Relaxed structures from a DFT study of the reaction In(CH3)3(g) → In(CH3)2* + CH3* (dissociative adsorption; In(CH3)2 goes to the P atom and CH3 to the In atom) at two top atoms that face each other across a trough (bare In and bare P) on clean InP(110)

They can include metastable forms, forms that only their symmetry keeps from distorting, and reference structures, such as a clean host or a free molecule. Many lattices were held, and may come from another functional. Learned potentials proposed many of the starting structures, and made any amorphous part.

A slab (3 C, 21 H, 31 In and 30 P atoms), relaxed in r2SCAN+rVV10 with the first 24 atoms held:
85
Lattice="12.4857 0 0 0 11.7716 0 0 0 30" pbc="T T F"
H 0 1.01 6
H 4.162 1.01 6
H 8.324 1.01 6
H 0 6.896 6
H 4.162 6.896 6
H 8.324 6.896 6
H 2.081 3.589 6.261
H 6.243 3.589 6.261
H 10.405 3.589 6.261
H 2.081 9.475 6.261
H 6.243 9.475 6.261
H 10.405 9.475 6.261
In 0 0 7.429
In 4.162 0 7.429
In 8.324 0 7.429
P 2.081 4.414 7.429
P 6.243 4.414 7.429
P 10.405 4.414 7.429
In 0 5.886 7.429
In 4.162 5.886 7.429
In 8.324 5.886 7.429
P 2.081 10.3 7.429
P 6.243 10.3 7.429
P 10.405 10.3 7.429
P 4.163 1.395 9.527
P 8.326 1.384 9.535
P 12.483 1.393 9.527
In 2.079 2.87 9.484
In 6.249 2.867 9.481
In 10.4 2.87 9.485
P 0.003 7.273 9.538
P 4.165 7.265 9.537
P 8.326 7.28 9.534
In 2.09 8.739 9.467
In 6.239 8.743 9.474
In 10.41 8.747 9.478
P 2.085 4.314 11.587
P 6.252 4.314 11.586
P 10.394 4.322 11.59
In 0 5.789 11.593
In 4.171 5.792 11.605
In 8.317 5.811 11.596
P 2.086 10.189 11.581
P 6.248 10.173 11.599
P 10.404 10.176 11.604
In 4.177 11.664 11.558
In 8.321 11.667 11.581
In 12.48 11.661 11.557
P 4.176 1.435 13.604
P 8.307 1.401 13.648
P 0.009 1.451 13.585
In 2.121 8.656 13.649
In 10.386 2.886 13.736
P 0.003 7.243 13.707
P 4.177 7.183 13.718
P 8.318 7.269 13.712
In 6.202 8.713 13.737
In 10.413 8.725 13.748
In 2.11 2.933 13.769
In 6.241 2.933 13.765
In 12.336 11.396 15.249
In 8.309 11.297 15.309
In 4.297 11.391 15.293
In 0.03 5.345 15.405
In 8.308 5.355 15.377
P 2.068 10.25 15.724
In 4.191 5.6 15.796
P 2.108 4.102 15.988
P 6.249 4.106 16.004
P 10.404 4.118 15.978
P 6.249 10.024 15.986
P 10.389 10.045 15.985
H 3.526 7.925 16.735
H 12.279 7.677 16.898
C 3.92 7.136 17.393
C 0.327 7.492 17.835
H 0.778 6.495 17.851
H 4.814 7.495 17.9
In 1.923 8.954 17.977
H 3.197 6.71 18.093
H 12.096 7.566 18.655
H 3.952 10.269 19.165
C 2.926 10.096 19.494
H 2.426 11.059 19.618
H 2.936 9.571 20.449

A slab (3 C, 21 H, 31 In and 30 P atoms), relaxed in r2SCAN+rVV10 with the first 24 atoms held:
85
Lattice="12.4857 0 0 0 11.7716 0 0 0 30" pbc="T T F"
H 0 1.01 6
H 4.162 1.01 6
H 8.324 1.01 6
H 0 6.896 6
H 4.162 6.896 6
H 8.324 6.896 6
H 2.081 3.589 6.261
H 6.243 3.589 6.261
H 10.405 3.589 6.261
H 2.081 9.475 6.261
H 6.243 9.475 6.261
H 10.405 9.475 6.261
In 0 0 7.429
In 4.162 0 7.429
In 8.324 0 7.429
P 2.081 4.414 7.429
P 6.243 4.414 7.429
P 10.405 4.414 7.429
In 0 5.886 7.429
In 4.162 5.886 7.429
In 8.324 5.886 7.429
P 2.081 10.3 7.429
P 6.243 10.3 7.429
P 10.405 10.3 7.429
P 4.167 1.381 9.542
P 8.317 1.38 9.542
P 12.482 1.417 9.497
In 2.097 2.87 9.479
In 6.243 2.874 9.494
In 10.384 2.873 9.481
P 0.002 7.271 9.539
P 4.17 7.265 9.541
P 8.315 7.279 9.536
In 2.092 8.736 9.47
In 6.235 8.746 9.471
In 10.404 8.738 9.472
In 12.481 11.654 11.488
P 2.112 4.339 11.561
P 6.241 4.301 11.618
P 10.372 4.343 11.57
In 0.003 5.779 11.59
In 4.183 5.822 11.632
In 8.296 5.822 11.608
P 2.074 10.175 11.593
P 6.241 10.157 11.61
P 10.403 10.173 11.598
In 4.17 11.647 11.578
In 8.308 11.652 11.584
P 0.014 1.591 13.402
P 4.16 1.365 13.659
P 8.295 1.378 13.659
In 10.34 2.91 13.707
In 2.167 2.972 13.737
P 0.008 7.189 13.726
P 8.32 7.274 13.739
In 2.089 8.657 13.688
In 10.446 8.685 13.716
In 6.204 2.912 13.812
P 4.157 7.199 13.759
In 6.195 8.708 13.757
In 12.476 11.57 15.035
In 0.025 5.269 15.428
In 8.267 5.333 15.389
In 4.231 11.325 15.39
In 8.276 11.313 15.365
P 1.955 10.202 15.799
In 4.127 5.693 15.907
P 10.541 10.182 15.852
P 2.121 4.061 15.979
P 6.188 4.135 16.014
P 10.365 4.077 15.968
P 6.252 9.99 16.035
H 11.64 6.995 17.061
H 0.977 6.933 17.173
H 3.433 7.981 17.273
C 3.986 7.09 17.585
C 0.044 7.267 17.638
In 0.101 9.429 17.639
H 4.981 7.397 17.913
H 3.462 6.61 18.415
H 12.183 0.156 18.64
H 12.454 6.831 18.636
C 0.044 11.004 19.106
H 1.045 11.162 19.512
H 11.848 10.736 19.915

A slab (3 C, 21 H, 31 In and 30 P atoms), relaxed in r2SCAN+rVV10 with the first 24 atoms held:
85
Lattice="12.4857 0 0 0 11.7716 0 0 0 30" pbc="T T F"
H 0 1.01 6
H 4.162 1.01 6
H 8.324 1.01 6
H 0 6.896 6
H 4.162 6.896 6
H 8.324 6.896 6
H 2.081 3.589 6.261
H 6.243 3.589 6.261
H 10.405 3.589 6.261
H 2.081 9.475 6.261
H 6.243 9.475 6.261
H 10.405 9.475 6.261
In 0 0 7.429
In 4.162 0 7.429
In 8.324 0 7.429
P 2.081 4.414 7.429
P 6.243 4.414 7.429
P 10.405 4.414 7.429
In 0 5.886 7.429
In 4.162 5.886 7.429
In 8.324 5.886 7.429
P 2.081 10.3 7.429
P 6.243 10.3 7.429
P 10.405 10.3 7.429
P 4.167 1.383 9.541
P 8.319 1.38 9.543
P 12.483 1.416 9.498
In 2.096 2.872 9.48
In 6.244 2.874 9.494
In 10.385 2.873 9.481
P 0.003 7.271 9.54
P 4.171 7.267 9.54
P 8.318 7.279 9.536
In 2.093 8.737 9.471
In 6.237 8.746 9.471
In 10.406 8.738 9.472
In -0.001 11.656 11.49
P 2.113 4.338 11.563
P 6.244 4.301 11.617
P 10.375 4.342 11.572
In 0.005 5.779 11.591
In 4.186 5.822 11.631
In 8.299 5.82 11.606
P 2.077 10.176 11.593
P 6.244 10.16 11.607
P 10.406 10.174 11.598
In 4.173 11.648 11.577
In 8.311 11.654 11.586
P 0.017 1.588 13.408
P 4.163 1.367 13.658
P 8.298 1.378 13.663
In 10.343 2.91 13.709
In 2.168 2.972 13.739
P 0.011 7.19 13.727
P 8.324 7.273 13.736
In 2.094 8.655 13.687
In 10.449 8.686 13.715
In 6.207 2.914 13.812
P 4.162 7.2 13.756
In 6.201 8.708 13.752
In 12.479 11.563 15.038
In 0.025 5.268 15.425
In 8.271 5.335 15.39
In 4.24 11.324 15.386
In 8.288 11.31 15.367
P 1.964 10.198 15.797
In 4.134 5.695 15.905
P 10.546 10.175 15.855
P 2.124 4.066 15.979
P 6.193 4.136 16.014
P 10.367 4.077 15.97
P 6.259 9.988 16.029
H 11.628 6.98 17.108
H 0.963 6.89 17.214
H 3.318 7.913 17.312
C 3.992 7.093 17.579
In 0.121 9.416 17.637
C 0.039 7.256 17.672
H 4.972 7.516 17.811
H 3.602 6.574 18.458
H 12.13 0.13 18.638
H 12.446 6.847 18.681
C 0.047 10.997 19.096
H 1.051 11.201 19.471
H 11.887 10.702 19.926

A slab (3 C, 21 H, 31 In and 30 P atoms), relaxed in r2SCAN+rVV10 with the first 24 atoms held:
85
Lattice="12.4857 0 0 0 11.7716 0 0 0 30" pbc="T T F"
H 0 1.01 6
H 4.162 1.01 6
H 8.324 1.01 6
H 0 6.896 6
H 4.162 6.896 6
H 8.324 6.896 6
H 2.081 3.589 6.261
H 6.243 3.589 6.261
H 10.405 3.589 6.261
H 2.081 9.475 6.261
H 6.243 9.475 6.261
H 10.405 9.475 6.261
In 0 0 7.429
In 4.162 0 7.429
In 8.324 0 7.429
P 2.081 4.414 7.429
P 6.243 4.414 7.429
P 10.405 4.414 7.429
In 0 5.886 7.429
In 4.162 5.886 7.429
In 8.324 5.886 7.429
P 2.081 10.3 7.429
P 6.243 10.3 7.429
P 10.405 10.3 7.429
P 0 1.387 9.533
P 4.161 1.386 9.534
P 8.324 1.391 9.534
In 2.08 2.86 9.474
In 6.241 2.86 9.475
In 10.407 2.863 9.479
P 4.163 7.277 9.529
P 8.324 7.274 9.533
P 12.484 7.278 9.53
In 2.081 8.752 9.48
In 6.246 8.752 9.482
In 10.403 8.754 9.484
P 2.082 4.308 11.589
P 6.245 4.294 11.596
P 10.401 4.3 11.596
In 4.172 5.784 11.569
In 8.319 5.789 11.581
In 12.479 5.785 11.57
P 2.082 10.19 11.588
P 6.249 10.193 11.595
P 10.397 10.199 11.594
In 0 11.668 11.581
In 4.165 11.668 11.583
In 8.319 11.688 11.59
P 4.163 7.308 13.628
P 12.478 7.309 13.628
P 4.166 1.357 13.671
P 8.325 1.392 13.69
P 12.482 1.358 13.666
In 2.081 2.815 13.692
In 6.229 2.851 13.746
In 10.421 2.854 13.742
P 8.323 7.287 13.657
In 2.077 8.788 13.758
In 6.247 8.781 13.761
In 10.397 8.786 13.759
In 8.322 5.402 15.314
In 4.251 5.462 15.303
In 12.392 5.463 15.303
In 8.321 11.269 15.362
In 4.167 11.34 15.491
In 12.474 11.345 15.49
P 2.078 4.291 15.825
P 6.252 4.144 15.984
P 10.392 4.144 15.984
P 2.077 10.009 15.965
P 6.25 10.019 15.996
P 10.393 10.02 15.995
H 0.088 1.739 16.55
H 4.065 1.742 16.567
C 0.331 1.434 17.574
C 3.813 1.445 17.592
H 0.763 0.429 17.661
H 3.394 0.434 17.68
In 2.067 2.753 18.059
H 4.704 1.535 18.214
H 11.921 1.513 18.19
H 1.145 4.815 19.608
C 2.025 4.174 19.691
H 2.92 4.798 19.674
H 1.984 3.648 20.647

A slab (3 C, 21 H, 31 In and 30 P atoms), relaxed in r2SCAN+rVV10 with the first 24 atoms held:
85
Lattice="12.4857 0 0 0 11.7716 0 0 0 30" pbc="T T F"
H 0 1.01 6
H 4.162 1.01 6
H 8.324 1.01 6
H 0 6.896 6
H 4.162 6.896 6
H 8.324 6.896 6
H 2.081 3.589 6.261
H 6.243 3.589 6.261
H 10.405 3.589 6.261
H 2.081 9.475 6.261
H 6.243 9.475 6.261
H 10.405 9.475 6.261
In 0 0 7.429
In 4.162 0 7.429
In 8.324 0 7.429
P 2.081 4.414 7.429
P 6.243 4.414 7.429
P 10.405 4.414 7.429
In 0 5.886 7.429
In 4.162 5.886 7.429
In 8.324 5.886 7.429
P 2.081 10.3 7.429
P 6.243 10.3 7.429
P 10.405 10.3 7.429
P 0.005 1.394 9.533
P 4.164 1.38 9.536
P 8.326 1.386 9.54
In 2.09 2.86 9.475
In 6.24 2.853 9.467
In 10.408 2.859 9.476
P -0.001 7.271 9.535
P 4.161 7.28 9.527
P 8.328 7.279 9.525
In 2.076 8.755 9.486
In 6.245 8.754 9.481
In 10.41 8.758 9.486
P 2.08 4.288 11.601
P 6.242 4.297 11.585
P 10.41 4.285 11.602
In 0.003 5.779 11.579
In 4.154 5.777 11.558
In 8.334 5.769 11.551
P 2.079 10.208 11.586
P 6.244 10.195 11.587
P 10.416 10.211 11.591
In 0.007 11.699 11.595
In 4.166 11.681 11.604
In 8.322 11.678 11.6
P 0.024 7.291 13.642
P 4.154 7.32 13.603
P 8.328 7.328 13.579
P 4.156 1.301 13.717
P 0.013 1.386 13.711
P 8.327 1.359 13.719
In 2.13 2.828 13.741
In 6.214 2.778 13.666
In 10.429 8.771 13.735
In 10.407 2.843 13.754
In 2.089 8.821 13.761
In 6.228 8.804 13.762
In 0.018 5.419 15.306
In 4.044 5.501 15.29
In 8.469 5.509 15.254
In 0.005 11.246 15.374
In 8.286 11.224 15.411
P 6.263 4.364 15.751
In 4.125 11.45 15.763
P 2.08 4.148 15.982
P 10.428 4.168 15.984
P 2.06 9.99 16.008
P 6.217 9.965 15.986
P 10.403 10.001 15.979
H 5.448 1.559 16.672
H 8.495 1.794 16.925
C 4.598 1.252 17.293
H 3.819 2.009 17.367
C 8.073 1.716 17.932
In 6.383 3.075 18.028
H 7.709 0.702 18.125
H 4.879 0.782 18.236
H 8.864 1.953 18.644
H 4.287 4.409 19.085
C 5.269 4.175 19.5
H 5.785 5.106 19.742
H 5.144 3.59 20.411

A slab (3 C, 21 H, 31 In and 30 P atoms), relaxed in r2SCAN+rVV10 with the first 24 atoms held:
85
Lattice="12.4857 0 0 0 11.7716 0 0 0 30" pbc="T T F"
H 0 1.01 6
H 4.162 1.01 6
H 8.324 1.01 6
H 0 6.896 6
H 4.162 6.896 6
H 8.324 6.896 6
H 2.081 3.589 6.261
H 6.243 3.589 6.261
H 10.405 3.589 6.261
H 2.081 9.475 6.261
H 6.243 9.475 6.261
H 10.405 9.475 6.261
In 0 0 7.429
In 4.162 0 7.429
In 8.324 0 7.429
P 2.081 4.414 7.429
P 6.243 4.414 7.429
P 10.405 4.414 7.429
In 0 5.886 7.429
In 4.162 5.886 7.429
In 8.324 5.886 7.429
P 2.081 10.3 7.429
P 6.243 10.3 7.429
P 10.405 10.3 7.429
P 0.003 1.396 9.53
P 4.165 1.378 9.544
P 8.327 1.387 9.535
In 2.094 2.863 9.482
In 6.241 2.857 9.474
In 10.404 2.865 9.478
P 0.002 7.272 9.536
P 4.163 7.27 9.535
P 8.326 7.28 9.529
In 2.084 8.745 9.467
In 6.241 8.749 9.476
In 10.409 8.75 9.479
P 2.087 4.295 11.604
P 6.256 4.294 11.589
P 10.396 4.31 11.589
In 0.004 5.774 11.578
In 4.175 5.773 11.576
In 8.316 5.799 11.577
P 2.087 10.208 11.562
P 6.245 10.186 11.588
P 10.405 10.195 11.593
In 4.181 11.682 11.62
In 8.316 11.676 11.588
In 12.483 11.677 11.571
P 0.005 1.422 13.642
In 2.125 8.715 13.639
P 4.183 1.346 13.704
P 8.318 1.369 13.688
In 6.227 2.855 13.739
In 10.383 2.862 13.728
P 0.011 7.282 13.662
P 4.193 7.256 13.663
P 8.304 7.297 13.655
In 10.402 8.739 13.727
In 2.14 2.849 13.758
In 6.223 8.81 13.77
In 8.321 5.403 15.305
In 12.479 5.357 15.283
In 12.36 11.333 15.301
In 4.182 5.386 15.361
In 8.293 11.247 15.364
P 2.131 10.273 15.675
In 4.347 11.733 15.86
P 6.266 4.136 15.971
P 10.397 4.145 15.955
P 2.076 4.155 15.973
P 6.232 10.016 15.995
P 10.392 9.998 15.984
H 4.408 7.57 16.894
H 3.193 1.721 17.627
C 4.095 1.109 17.688
In 2.092 8.764 17.688
H 4.958 1.764 17.827
C 3.785 7.411 17.78
H 3.418 6.382 17.854
H 4.023 0.428 18.54
H 12.045 9.07 18.624
H 4.403 7.614 18.659
C 0.526 9.082 19.131
H 0.669 10.07 19.575
H 0.543 8.329 19.919
